Calculated properties

We ran r2SCAN on a neutral aluminum antisite on the yttrium site in tetragonal YSc2Al in P4/mmm (32-atom cell) and found that its DOS within ~0.4 eV of E_F is 1.155 states/eV per atom.